Simulation summary

We ran HSE06 on r2SCAN geometries on an O atom (bonded to 1 In and 2 Ga; to 1 In, 2 Ga and 1 Zn without the defect; 3.87 Å from the defect) at interstitial H (charge -1; as a hydroxyl; nearest metals Zn at 2.4 Å, Ga at 2.5 Å, Ga at 2.5 Å, In at 2.7 Å and Zn at 3.2 Å) in amorphous InGaZnO₄ (remark: such values missed their lab check; a learned potential made the glass; metals trap two of the electrons, and in HSE06 such forms are almost never as stable as charge +1; includes a lasting rearrangement of the glass) and found that its C_Q(¹⁷O) is 4.31 MHz.